Relaxed structures from a DFT study of an adlayer of Al(CH3) on Al-terminated Ni2Al3(10-11)

They can include metastable forms and reference structures, such as a clean host or a free molecule. Learned potentials proposed many of the starting structures, and made any amorphous part.

A slab (Al61CH3Ni30), relaxed in rev-vdW-DF2 with the first 50 atoms held:
95
Lattice="11.7163 0 0 -5.5533 10.3166 0 0 0 27.5" pbc="T T F"
Al 5.361 1.13 6
Al 1.908 3.193 6
Al -1.546 5.256 6
Al 6.716 7.32 6
Al 3.262 9.383 6
Al 2.685 0.572 6.108
Al 8.154 1.882 6.054
Al -0.769 2.635 6.108
Al 4.7 3.946 6.054
Al 7.493 4.698 6.108
Al 1.246 6.009 6.054
Al 4.039 6.762 6.108
Al -2.208 8.072 6.054
Al 0.585 8.825 6.108
Al 6.055 10.136 6.054
Ni 9.837 0.777 7.418
Ni 6.383 2.841 7.418
Ni 2.929 4.904 7.418
Ni -0.524 6.967 7.418
Ni -3.978 9.031 7.418
Ni 7.162 0.221 7.528
Ni 3.708 2.284 7.528
Ni 0.254 4.348 7.528
Ni -3.2 6.411 7.528
Ni 5.063 8.474 7.528
Al 2.598 0.427 8.839
Al -0.856 2.49 8.839
Al 7.407 4.553 8.839
Al 3.953 6.617 8.839
Al 0.499 8.68 8.839
Al 5.391 1.179 8.892
Al 8.184 1.932 8.946
Al 1.937 3.243 8.892
Al 4.73 3.995 8.946
Al -1.517 5.306 8.892
Al 1.276 6.059 8.946
Al 6.746 7.369 8.892
Al -2.178 8.122 8.946
Al 3.292 9.433 8.892
Al 6.085 10.185 8.946
Ni 7.074 0.074 10.257
Ni 3.62 2.138 10.257
Ni 0.166 4.201 10.257
Ni -3.287 6.264 10.257
Ni 4.975 8.328 10.257
Ni 0.945 1.582 10.366
Ni 9.207 3.645 10.366
Ni 5.753 5.708 10.366
Ni 2.299 7.771 10.366
Ni -1.155 9.835 10.366
Al 8.092 1.804 11.635
Al 1.207 5.917 11.635
Al -2.262 7.987 11.636
Al 6.006 10.047 11.636
Al -0.849 2.503 11.698
Al 4.638 3.841 11.689
Al 7.419 4.574 11.705
Al 3.965 6.638 11.706
Al 0.507 8.692 11.698
Al 2.631 0.482 11.762
Al 5.412 1.208 11.81
Al 1.952 3.274 11.811
Al -1.488 5.347 11.76
Al 6.767 7.404 11.766
Al 3.314 9.477 11.76
Ni 0.832 1.388 13.159
Ni 6.431 2.94 13.225
Ni 9.112 3.461 13.181
Ni 2.994 4.993 13.225
Ni 5.648 5.532 13.198
Ni 2.182 7.601 13.181
Ni -1.272 9.644 13.159
Ni 9.868 0.864 13.257
Ni -0.463 7.035 13.257
Ni -3.94 9.094 13.261
Al 7.964 1.633 14.411
Al -0.71 2.682 14.449
Al 1.117 5.725 14.412
Al -2.351 7.803 14.417
Al 0.599 8.9 14.449
Al 5.886 9.881 14.417
Al 7.534 4.739 14.47
Al -1.542 5.229 14.454
Al 4.056 6.816 14.47
Al 6.701 7.295 14.469
Al 3.236 9.373 14.454
Al 2.64 0.496 14.602
Al 5.323 1.125 14.563
Al 1.919 3.158 14.565
Al 4.619 3.809 14.587
Al 3.619 2.144 16.366
C 3.663 2.216 18.345
H 4.626 1.841 18.722
H 3.534 3.249 18.7
H 2.86 1.6 18.774

A slab (Al61CH3Ni30), relaxed in rev-vdW-DF2 with the first 50 atoms held:
95
Lattice="11.7163 0 0 -5.5533 10.3166 0 0 0 27.5" pbc="T T F"
Al 5.361 1.13 6
Al 1.908 3.193 6
Al -1.546 5.256 6
Al 6.716 7.32 6
Al 3.262 9.383 6
Al 2.685 0.572 6.108
Al 8.154 1.882 6.054
Al -0.769 2.635 6.108
Al 4.7 3.946 6.054
Al 7.493 4.698 6.108
Al 1.246 6.009 6.054
Al 4.039 6.762 6.108
Al -2.208 8.072 6.054
Al 0.585 8.825 6.108
Al 6.055 10.136 6.054
Ni 9.837 0.777 7.418
Ni 6.383 2.841 7.418
Ni 2.929 4.904 7.418
Ni -0.524 6.967 7.418
Ni -3.978 9.031 7.418
Ni 7.162 0.221 7.528
Ni 3.708 2.284 7.528
Ni 0.254 4.348 7.528
Ni -3.2 6.411 7.528
Ni 5.063 8.474 7.528
Al 2.598 0.427 8.839
Al -0.856 2.49 8.839
Al 7.407 4.553 8.839
Al 3.953 6.617 8.839
Al 0.499 8.68 8.839
Al 5.391 1.179 8.892
Al 8.184 1.932 8.946
Al 1.937 3.243 8.892
Al 4.73 3.995 8.946
Al -1.517 5.306 8.892
Al 1.276 6.059 8.946
Al 6.746 7.369 8.892
Al -2.178 8.122 8.946
Al 3.292 9.433 8.892
Al 6.085 10.185 8.946
Ni 7.074 0.074 10.257
Ni 3.62 2.138 10.257
Ni 0.166 4.201 10.257
Ni -3.287 6.264 10.257
Ni 4.975 8.328 10.257
Ni 0.945 1.582 10.366
Ni 9.207 3.645 10.366
Ni 5.753 5.708 10.366
Ni 2.299 7.771 10.366
Ni -1.155 9.835 10.366
Al 8.105 1.799 11.647
Al 4.65 3.863 11.647
Al 1.185 5.953 11.641
Al 6.035 10.055 11.641
Al -0.835 2.494 11.705
Al 7.427 4.587 11.732
Al 3.947 6.637 11.705
Al -2.278 7.954 11.683
Al 2.621 0.502 11.77
Al 5.412 1.214 11.781
Al 1.948 3.31 11.763
Al -1.478 5.331 11.757
Al 6.749 7.415 11.758
Al 0.554 8.736 11.77
Al 3.345 9.474 11.763
Ni -1.261 9.657 13.018
Ni 9.104 3.467 13.191
Ni 5.646 5.533 13.191
Ni -0.513 7.056 13.222
Ni -3.905 9.082 13.222
Ni 9.918 0.873 13.265
Ni 0.847 1.372 13.281
Ni 6.423 2.907 13.259
Ni 2.976 5.021 13.264
Ni 2.161 7.586 13.281
Al 8.008 1.64 14.431
Al -0.687 2.81 14.429
Al 4.556 3.703 14.432
Al -1.712 5.368 14.435
Al 0.993 5.658 14.382
Al 4.155 6.917 14.429
Al 6.893 7.227 14.435
Al 5.866 9.746 14.382
Al 5.323 1.067 14.486
Al 1.988 3.125 14.455
Al 7.464 4.649 14.528
Al 3.164 9.422 14.455
Al 2.696 0.458 14.66
Al -2.202 8.081 14.729
Al 0.48 8.782 14.659
Al -1.192 9.773 16.524
C -0.985 10.12 18.462
H 5.065 0.77 18.639
H -0.381 9.335 18.94
H -1.967 10.148 18.96

A slab (Al61CH3Ni30), relaxed in rev-vdW-DF2 with the first 50 atoms held:
95
Lattice="11.7163 0 0 -5.5533 10.3166 0 0 0 27.5" pbc="T T F"
Al 5.361 1.13 6
Al 1.908 3.193 6
Al -1.546 5.256 6
Al 6.716 7.32 6
Al 3.262 9.383 6
Al 2.685 0.572 6.108
Al 8.154 1.882 6.054
Al -0.769 2.635 6.108
Al 4.7 3.946 6.054
Al 7.493 4.698 6.108
Al 1.246 6.009 6.054
Al 4.039 6.762 6.108
Al -2.208 8.072 6.054
Al 0.585 8.825 6.108
Al 6.055 10.136 6.054
Ni 9.837 0.777 7.418
Ni 6.383 2.841 7.418
Ni 2.929 4.904 7.418
Ni -0.524 6.967 7.418
Ni -3.978 9.031 7.418
Ni 7.162 0.221 7.528
Ni 3.708 2.284 7.528
Ni 0.254 4.348 7.528
Ni -3.2 6.411 7.528
Ni 5.063 8.474 7.528
Al 2.598 0.427 8.839
Al -0.856 2.49 8.839
Al 7.407 4.553 8.839
Al 3.953 6.617 8.839
Al 0.499 8.68 8.839
Al 5.391 1.179 8.892
Al 8.184 1.932 8.946
Al 1.937 3.243 8.892
Al 4.73 3.995 8.946
Al -1.517 5.306 8.892
Al 1.276 6.059 8.946
Al 6.746 7.369 8.892
Al -2.178 8.122 8.946
Al 3.292 9.433 8.892
Al 6.085 10.185 8.946
Ni 7.074 0.074 10.257
Ni 3.62 2.138 10.257
Ni 0.166 4.201 10.257
Ni -3.287 6.264 10.257
Ni 4.975 8.328 10.257
Ni 0.945 1.582 10.366
Ni 9.207 3.645 10.366
Ni 5.753 5.708 10.366
Ni 2.299 7.771 10.366
Ni -1.155 9.835 10.366
Al 8.104 1.8 11.647
Al 4.639 3.89 11.641
Al -2.228 7.992 11.641
Al 6.006 10.053 11.648
Al 2.619 0.431 11.705
Al -0.836 2.524 11.732
Al 7.401 4.574 11.705
Al 1.176 5.89 11.683
Al 5.402 1.246 11.763
Al 1.975 3.268 11.758
Al -1.513 5.351 11.758
Al 4.008 6.672 11.77
Al 6.799 7.411 11.763
Al 0.521 8.755 11.77
Al 3.312 9.467 11.781
Ni 2.193 7.594 13.018
Ni 0.842 1.404 13.191
Ni 9.1 3.47 13.191
Ni 2.94 4.993 13.222
Ni -0.451 7.019 13.222
Ni 9.877 0.844 13.258
Ni 6.43 2.957 13.265
Ni 5.615 5.522 13.281
Ni -3.898 9.127 13.265
Ni -1.253 9.625 13.282
Al 2.767 0.747 14.429
Al 8.011 1.639 14.432
Al 1.741 3.305 14.435
Al 4.447 3.594 14.382
Al 7.609 4.854 14.428
Al -1.369 5.163 14.435
Al -2.397 7.682 14.382
Al 5.909 9.894 14.432
Al 5.443 1.062 14.455
Al -0.799 2.585 14.528
Al 6.617 7.359 14.455
Al 3.225 9.32 14.487
Al 1.252 6.019 14.729
Al 3.933 6.717 14.66
Al 0.598 8.711 14.659
Al 2.266 7.712 16.524
C 2.482 8.06 18.461
H 3.457 8.527 18.669
H 1.694 8.733 18.832
H 2.427 7.121 19.032

A slab (Al65C5H15Ni30), relaxed in rev-vdW-DF2 with the first 50 atoms held:
115
Lattice="11.7163 0 0 -5.5533 10.3166 0 0 0 27.5" pbc="T T F"
Al 5.361 1.13 6
Al 1.908 3.193 6
Al -1.546 5.256 6
Al 6.716 7.32 6
Al 3.262 9.383 6
Al 2.685 0.572 6.108
Al 8.154 1.882 6.054
Al -0.769 2.635 6.108
Al 4.7 3.946 6.054
Al 7.493 4.698 6.108
Al 1.246 6.009 6.054
Al 4.039 6.762 6.108
Al -2.208 8.072 6.054
Al 0.585 8.825 6.108
Al 6.055 10.136 6.054
Ni 9.837 0.777 7.418
Ni 6.383 2.841 7.418
Ni 2.929 4.904 7.418
Ni -0.524 6.967 7.418
Ni -3.978 9.031 7.418
Ni 7.162 0.221 7.528
Ni 3.708 2.284 7.528
Ni 0.254 4.348 7.528
Ni -3.2 6.411 7.528
Ni 5.063 8.474 7.528
Al 2.598 0.427 8.839
Al -0.856 2.49 8.839
Al 7.407 4.553 8.839
Al 3.953 6.617 8.839
Al 0.499 8.68 8.839
Al 5.391 1.179 8.892
Al 8.184 1.932 8.946
Al 1.937 3.243 8.892
Al 4.73 3.995 8.946
Al -1.517 5.306 8.892
Al 1.276 6.059 8.946
Al 6.746 7.369 8.892
Al -2.178 8.122 8.946
Al 3.292 9.433 8.892
Al 6.085 10.185 8.946
Ni 7.074 0.074 10.257
Ni 3.62 2.138 10.257
Ni 0.166 4.201 10.257
Ni -3.287 6.264 10.257
Ni 4.975 8.328 10.257
Ni 0.945 1.582 10.366
Ni 9.207 3.645 10.366
Ni 5.753 5.708 10.366
Ni 2.299 7.771 10.366
Ni -1.155 9.835 10.366
Al 2.623 0.468 11.716
Al 8.093 1.78 11.655
Al -0.831 2.531 11.716
Al 4.639 3.844 11.656
Al 7.431 4.595 11.716
Al 1.185 5.906 11.657
Al 3.977 6.658 11.716
Al -2.268 7.97 11.656
Al 0.523 8.721 11.716
Al 5.993 10.033 11.657
Al 5.409 1.209 11.805
Al 1.954 3.272 11.806
Al -1.499 5.336 11.805
Al 6.763 7.399 11.806
Al 3.309 9.462 11.806
Ni 0.842 1.409 13.112
Ni 9.104 3.474 13.112
Ni 5.651 5.537 13.112
Ni 2.196 7.6 13.113
Ni -1.257 9.664 13.112
Ni 9.887 0.859 13.176
Ni 6.433 2.924 13.176
Ni 2.978 4.987 13.176
Ni -0.474 7.049 13.176
Ni -3.93 9.114 13.177
Al 2.645 0.503 14.54
Al 8.074 1.746 14.507
Al -0.81 2.566 14.537
Al 4.62 3.811 14.508
Al 7.453 4.63 14.541
Al 1.166 5.874 14.513
Al 3.999 6.693 14.537
Al -2.288 7.937 14.505
Al 0.544 8.756 14.54
Al 5.975 10.002 14.513
Al 5.349 1.109 14.555
Al 1.895 3.172 14.556
Al -1.558 5.236 14.556
Al 6.704 7.299 14.557
Al 3.25 9.363 14.556
Al 7.08 0.088 16.337
Al 3.629 2.153 16.336
Al 0.171 4.209 16.338
Al -3.277 6.281 16.336
Al 4.979 8.338 16.337
C 7.138 0.258 18.305
C 3.687 2.317 18.306
C 0.195 4.313 18.312
C -3.195 6.471 18.302
C 4.999 8.445 18.311
H 7.149 1.318 18.6
H 3.492 3.355 18.611
H 0.436 5.332 18.65
H -3.401 7.511 18.594
H 5.099 9.488 18.647
H 4.672 2.022 18.694
H 0.944 3.625 18.73
H -0.79 4.039 18.718
H -2.199 6.199 18.679
H 5.835 7.866 18.727
H 4.061 8.039 18.723
H 2.484 10.094 18.715
H 2.926 1.672 18.77
H 7.777 5.822 18.789
H 0.701 10.101 18.76

A slab (Al65C5H15Ni30), relaxed in rev-vdW-DF2 with the first 50 atoms held:
115
Lattice="11.7163 0 0 -5.5533 10.3166 0 0 0 27.5" pbc="T T F"
Al 5.361 1.13 6
Al 1.908 3.193 6
Al -1.546 5.256 6
Al 6.716 7.32 6
Al 3.262 9.383 6
Al 2.685 0.572 6.108
Al 8.154 1.882 6.054
Al -0.769 2.635 6.108
Al 4.7 3.946 6.054
Al 7.493 4.698 6.108
Al 1.246 6.009 6.054
Al 4.039 6.762 6.108
Al -2.208 8.072 6.054
Al 0.585 8.825 6.108
Al 6.055 10.136 6.054
Ni 9.837 0.777 7.418
Ni 6.383 2.841 7.418
Ni 2.929 4.904 7.418
Ni -0.524 6.967 7.418
Ni -3.978 9.031 7.418
Ni 7.162 0.221 7.528
Ni 3.708 2.284 7.528
Ni 0.254 4.348 7.528
Ni -3.2 6.411 7.528
Ni 5.063 8.474 7.528
Al 2.598 0.427 8.839
Al -0.856 2.49 8.839
Al 7.407 4.553 8.839
Al 3.953 6.617 8.839
Al 0.499 8.68 8.839
Al 5.391 1.179 8.892
Al 8.184 1.932 8.946
Al 1.937 3.243 8.892
Al 4.73 3.995 8.946
Al -1.517 5.306 8.892
Al 1.276 6.059 8.946
Al 6.746 7.369 8.892
Al -2.178 8.122 8.946
Al 3.292 9.433 8.892
Al 6.085 10.185 8.946
Ni 7.074 0.074 10.257
Ni 3.62 2.138 10.257
Ni 0.166 4.201 10.257
Ni -3.287 6.264 10.257
Ni 4.975 8.328 10.257
Ni 0.945 1.582 10.366
Ni 9.207 3.645 10.366
Ni 5.753 5.708 10.366
Ni 2.299 7.771 10.366
Ni -1.155 9.835 10.366
Al 2.623 0.468 11.716
Al 8.093 1.78 11.656
Al -0.831 2.531 11.716
Al 4.639 3.844 11.656
Al 7.431 4.594 11.716
Al 1.185 5.907 11.656
Al 3.978 6.658 11.716
Al -2.269 7.97 11.656
Al 0.523 8.721 11.716
Al 5.994 10.034 11.655
Al 5.409 1.209 11.806
Al 1.955 3.272 11.805
Al -1.499 5.335 11.806
Al 6.763 7.399 11.806
Al 3.31 9.462 11.805
Ni 0.843 1.41 13.112
Ni 9.105 3.473 13.113
Ni 5.651 5.537 13.112
Ni 2.197 7.599 13.112
Ni -1.258 9.663 13.112
Ni 9.886 0.861 13.176
Ni 6.434 2.923 13.176
Ni 2.979 4.987 13.176
Ni -0.476 7.05 13.176
Ni -3.928 9.113 13.176
Al 2.643 0.504 14.54
Al 8.073 1.748 14.513
Al -0.81 2.566 14.54
Al 4.62 3.811 14.507
Al 7.452 4.63 14.538
Al 1.165 5.874 14.508
Al 3.998 6.693 14.541
Al -2.288 7.938 14.512
Al 0.544 8.757 14.537
Al 5.973 10 14.505
Al 5.349 1.109 14.556
Al 1.895 3.173 14.556
Al -1.559 5.236 14.556
Al 6.704 7.299 14.557
Al 3.249 9.363 14.555
Al 7.08 0.082 16.338
Al 3.629 2.152 16.336
Al 0.175 4.212 16.337
Al -3.281 6.274 16.337
Al 4.984 8.344 16.336
C 7.165 0.157 18.311
C 3.749 2.285 18.305
C 0.292 4.334 18.306
C -3.188 6.357 18.31
C 5.11 8.504 18.302
H 7.979 0.818 18.645
H 4.747 2.638 18.606
H 1.214 4.853 18.607
H -2.308 6.931 18.637
H 6.117 8.836 18.595
H 6.221 0.535 18.729
H 3.001 2.989 18.697
H -0.564 4.889 18.716
H 8.603 5.342 18.731
H 7.63 6.836 18.726
H 4.383 9.236 18.681
H 1.793 9.469 18.722
H 3.576 1.303 18.771
H 0.3 3.329 18.755
H 4.911 7.536 18.786

A slab (Al65C5H15Ni30), relaxed in rev-vdW-DF2 with the first 50 atoms held:
115
Lattice="11.7163 0 0 -5.5533 10.3166 0 0 0 27.5" pbc="T T F"
Al 5.361 1.13 6
Al 1.908 3.193 6
Al -1.546 5.256 6
Al 6.716 7.32 6
Al 3.262 9.383 6
Al 2.685 0.572 6.108
Al 8.154 1.882 6.054
Al -0.769 2.635 6.108
Al 4.7 3.946 6.054
Al 7.493 4.698 6.108
Al 1.246 6.009 6.054
Al 4.039 6.762 6.108
Al -2.208 8.072 6.054
Al 0.585 8.825 6.108
Al 6.055 10.136 6.054
Ni 9.837 0.777 7.418
Ni 6.383 2.841 7.418
Ni 2.929 4.904 7.418
Ni -0.524 6.967 7.418
Ni -3.978 9.031 7.418
Ni 7.162 0.221 7.528
Ni 3.708 2.284 7.528
Ni 0.254 4.348 7.528
Ni -3.2 6.411 7.528
Ni 5.063 8.474 7.528
Al 2.598 0.427 8.839
Al -0.856 2.49 8.839
Al 7.407 4.553 8.839
Al 3.953 6.617 8.839
Al 0.499 8.68 8.839
Al 5.391 1.179 8.892
Al 8.184 1.932 8.946
Al 1.937 3.243 8.892
Al 4.73 3.995 8.946
Al -1.517 5.306 8.892
Al 1.276 6.059 8.946
Al 6.746 7.369 8.892
Al -2.178 8.122 8.946
Al 3.292 9.433 8.892
Al 6.085 10.185 8.946
Ni 7.074 0.074 10.257
Ni 3.62 2.138 10.257
Ni 0.166 4.201 10.257
Ni -3.287 6.264 10.257
Ni 4.975 8.328 10.257
Ni 0.945 1.582 10.366
Ni 9.207 3.645 10.366
Ni 5.753 5.708 10.366
Ni 2.299 7.771 10.366
Ni -1.155 9.835 10.366
Al 2.623 0.468 11.716
Al 8.093 1.78 11.656
Al -0.831 2.531 11.716
Al 4.639 3.843 11.656
Al 7.431 4.594 11.716
Al 1.185 5.907 11.656
Al 3.977 6.658 11.716
Al -2.269 7.97 11.656
Al 0.523 8.721 11.716
Al 5.994 10.033 11.656
Al 5.409 1.209 11.806
Al 1.955 3.272 11.806
Al -1.499 5.336 11.806
Al 6.763 7.399 11.806
Al 3.31 9.462 11.806
Ni 0.842 1.41 13.112
Ni 9.105 3.473 13.112
Ni 5.651 5.537 13.112
Ni 2.197 7.6 13.112
Ni -1.257 9.663 13.112
Ni 9.887 0.86 13.176
Ni 6.432 2.923 13.176
Ni 2.979 4.987 13.176
Ni -0.475 7.05 13.176
Ni -3.929 9.113 13.176
Al 2.643 0.504 14.538
Al 8.073 1.748 14.509
Al -0.811 2.567 14.539
Al 4.619 3.811 14.51
Al 7.452 4.63 14.538
Al 1.165 5.874 14.508
Al 3.998 6.694 14.539
Al -2.289 7.938 14.51
Al 0.544 8.757 14.539
Al 5.974 10.001 14.509
Al 5.349 1.109 14.556
Al 1.895 3.173 14.556
Al -1.559 5.236 14.556
Al 6.703 7.299 14.556
Al 3.249 9.363 14.556
Al 7.082 0.086 16.337
Al 3.628 2.149 16.337
Al 0.174 4.214 16.336
Al -3.28 6.275 16.337
Al 4.983 8.341 16.337
C 7.192 0.198 18.307
C 3.731 2.248 18.308
C 0.288 4.334 18.306
C -3.175 6.375 18.308
C 5.095 8.457 18.307
H 8.122 0.699 18.616
H 4.652 2.762 18.623
H 1.244 4.786 18.611
H -2.267 6.911 18.622
H 6.047 8.917 18.613
H 6.343 0.765 18.716
H 3.734 1.237 18.743
H 2.873 2.798 18.719
H -0.528 4.951 18.709
H 8.569 5.364 18.742
H 7.67 6.903 18.721
H 4.274 9.065 18.711
H 0.22 3.333 18.758
H 5.036 7.454 18.756
H 1.626 9.507 18.75

A slab (Al65C5H15Ni30), relaxed in rev-vdW-DF2 with the first 50 atoms held:
115
Lattice="11.7163 0 0 -5.5533 10.3166 0 0 0 27.5" pbc="T T F"
Al 5.361 1.13 6
Al 1.908 3.193 6
Al -1.546 5.256 6
Al 6.716 7.32 6
Al 3.262 9.383 6
Al 2.685 0.572 6.108
Al 8.154 1.882 6.054
Al -0.769 2.635 6.108
Al 4.7 3.946 6.054
Al 7.493 4.698 6.108
Al 1.246 6.009 6.054
Al 4.039 6.762 6.108
Al -2.208 8.072 6.054
Al 0.585 8.825 6.108
Al 6.055 10.136 6.054
Ni 9.837 0.777 7.418
Ni 6.383 2.841 7.418
Ni 2.929 4.904 7.418
Ni -0.524 6.967 7.418
Ni -3.978 9.031 7.418
Ni 7.162 0.221 7.528
Ni 3.708 2.284 7.528
Ni 0.254 4.348 7.528
Ni -3.2 6.411 7.528
Ni 5.063 8.474 7.528
Al 2.598 0.427 8.839
Al -0.856 2.49 8.839
Al 7.407 4.553 8.839
Al 3.953 6.617 8.839
Al 0.499 8.68 8.839
Al 5.391 1.179 8.892
Al 8.184 1.932 8.946
Al 1.937 3.243 8.892
Al 4.73 3.995 8.946
Al -1.517 5.306 8.892
Al 1.276 6.059 8.946
Al 6.746 7.369 8.892
Al -2.178 8.122 8.946
Al 3.292 9.433 8.892
Al 6.085 10.185 8.946
Ni 7.074 0.074 10.257
Ni 3.62 2.138 10.257
Ni 0.166 4.201 10.257
Ni -3.287 6.264 10.257
Ni 4.975 8.328 10.257
Ni 0.945 1.582 10.366
Ni 9.207 3.645 10.366
Ni 5.753 5.708 10.366
Ni 2.299 7.771 10.366
Ni -1.155 9.835 10.366
Al 2.623 0.468 11.716
Al 8.093 1.78 11.656
Al -0.832 2.53 11.715
Al 4.639 3.844 11.656
Al 7.431 4.595 11.716
Al 1.185 5.906 11.657
Al 3.977 6.657 11.716
Al -2.268 7.97 11.656
Al 0.523 8.721 11.716
Al 5.994 10.033 11.656
Al 5.409 1.209 11.805
Al 1.955 3.272 11.806
Al -1.5 5.335 11.806
Al 6.763 7.399 11.806
Al 3.309 9.462 11.806
Ni 0.843 1.409 13.112
Ni 9.104 3.473 13.112
Ni 5.651 5.537 13.112
Ni 2.196 7.599 13.112
Ni -1.258 9.663 13.112
Ni 9.886 0.86 13.176
Ni 6.434 2.923 13.176
Ni 2.978 4.987 13.177
Ni -0.474 7.049 13.176
Ni -3.929 9.114 13.177
Al 2.645 0.503 14.541
Al 8.074 1.747 14.512
Al -0.809 2.567 14.535
Al 4.62 3.81 14.505
Al 7.452 4.629 14.541
Al 1.166 5.875 14.515
Al 3.999 6.693 14.538
Al -2.288 7.936 14.507
Al 0.544 8.756 14.537
Al 5.974 10.001 14.51
Al 5.35 1.109 14.555
Al 1.895 3.172 14.557
Al -1.558 5.236 14.556
Al 6.704 7.299 14.557
Al 3.249 9.362 14.556
Al 7.078 0.083 16.337
Al 3.631 2.153 16.335
Al 0.17 4.209 16.338
Al -3.28 6.279 16.336
Al 4.981 8.341 16.337
C 7.103 0.197 18.311
C 3.714 2.337 18.302
C 0.184 4.296 18.313
C -3.213 6.453 18.304
C 5.019 8.484 18.308
H 7.295 1.229 18.642
H 3.466 3.366 18.602
H -3.29 7.511 18.598
H 4.924 9.535 18.622
H 4.722 2.104 18.672
H 0.965 3.642 18.727
H -0.787 3.967 18.712
H 0.371 5.322 18.663
H -2.269 6.054 18.701
H 4.186 7.915 18.75
H 5.96 8.086 18.713
H 2.333 9.867 18.73
H 0.58 10.195 18.722
H 3.001 1.655 18.789
H 7.672 5.904 18.771

A slab (Al67C7H21Ni30), relaxed in rev-vdW-DF2 with the first 50 atoms held:
125
Lattice="11.7163 0 0 -5.5533 10.3166 0 0 0 27.5" pbc="T T F"
Al 5.361 1.13 6
Al 1.908 3.193 6
Al -1.546 5.256 6
Al 6.716 7.32 6
Al 3.262 9.383 6
Al 2.685 0.572 6.108
Al 8.154 1.882 6.054
Al -0.769 2.635 6.108
Al 4.7 3.946 6.054
Al 7.493 4.698 6.108
Al 1.246 6.009 6.054
Al 4.039 6.762 6.108
Al -2.208 8.072 6.054
Al 0.585 8.825 6.108
Al 6.055 10.136 6.054
Ni 9.837 0.777 7.418
Ni 6.383 2.841 7.418
Ni 2.929 4.904 7.418
Ni -0.524 6.967 7.418
Ni -3.978 9.031 7.418
Ni 7.162 0.221 7.528
Ni 3.708 2.284 7.528
Ni 0.254 4.348 7.528
Ni -3.2 6.411 7.528
Ni 5.063 8.474 7.528
Al 2.598 0.427 8.839
Al -0.856 2.49 8.839
Al 7.407 4.553 8.839
Al 3.953 6.617 8.839
Al 0.499 8.68 8.839
Al 5.391 1.179 8.892
Al 8.184 1.932 8.946
Al 1.937 3.243 8.892
Al 4.73 3.995 8.946
Al -1.517 5.306 8.892
Al 1.276 6.059 8.946
Al 6.746 7.369 8.892
Al -2.178 8.122 8.946
Al 3.292 9.433 8.892
Al 6.085 10.185 8.946
Ni 7.074 0.074 10.257
Ni 3.62 2.138 10.257
Ni 0.166 4.201 10.257
Ni -3.287 6.264 10.257
Ni 4.975 8.328 10.257
Ni 0.945 1.582 10.366
Ni 9.207 3.645 10.366
Ni 5.753 5.708 10.366
Ni 2.299 7.771 10.366
Ni -1.155 9.835 10.366
Al 2.622 0.464 11.704
Al 8.089 1.787 11.672
Al -0.842 2.527 11.724
Al 4.647 3.843 11.672
Al 7.434 4.6 11.724
Al 1.189 5.897 11.668
Al 3.979 6.646 11.724
Al -2.263 7.979 11.667
Al 0.52 8.719 11.703
Al 5.984 10.033 11.668
Al 5.414 1.217 11.801
Al 1.963 3.273 11.768
Al -1.5 5.348 11.794
Al 6.775 7.404 11.794
Al 3.306 9.47 11.768
Ni 0.837 1.42 13.085
Ni 9.114 3.487 13.119
Ni 5.658 5.552 13.118
Ni 2.209 7.6 13.085
Ni -1.243 9.687 13.127
Ni 9.865 0.83 13.154
Ni 6.442 2.938 13.213
Ni 2.963 4.953 13.154
Ni -0.458 7.059 13.194
Ni -3.929 9.133 13.194
Al 2.675 0.568 14.487
Al 1.862 3.164 14.512
Al -1.527 5.248 14.531
Al 6.699 7.333 14.532
Al -2.271 7.966 14.512
Al 0.587 8.814 14.486
Al 3.258 9.329 14.511
Al 5.377 1.157 14.552
Al 8.11 1.815 14.589
Al -0.823 2.546 14.582
Al 4.662 3.875 14.589
Al 7.472 4.663 14.555
Al 1.211 5.957 14.585
Al 3.986 6.672 14.582
Al 6.026 10.081 14.586
Al -3.254 6.322 16.326
Al 7.09 0.108 16.378
Al 3.643 2.168 16.379
Al 0.149 4.263 16.388
Al 5.037 8.342 16.388
Al 9.874 0.84 16.483
Al 2.966 4.967 16.482
C 3.502 1.689 18.296
C -0.156 4.299 18.343
C -3.098 6.581 18.281
C 5.214 8.093 18.343
C 1.178 10.062 18.293
H 3.624 0.601 18.412
C 9.984 1.122 18.447
C 3.159 5.202 18.446
H 0.165 9.648 18.404
H -1.226 4.165 18.556
H -2.04 6.616 18.577
H 5.603 7.088 18.558
H -3.571 7.529 18.577
H 2.511 1.967 18.687
H 9.457 2.053 18.708
H 4.228 5.183 18.709
H 2.748 6.179 18.747
H 1.896 9.323 18.682
H 11.037 1.225 18.752
H 0.164 5.266 18.759
H 8.132 5.766 18.839
H 5.913 8.834 18.759
H 6.804 0.655 18.907
H 4.267 2.192 18.905
H 0.4 3.502 18.855
H 4.248 8.206 18.856
H 9.536 0.3 19.022
H 2.649 4.419 19.023
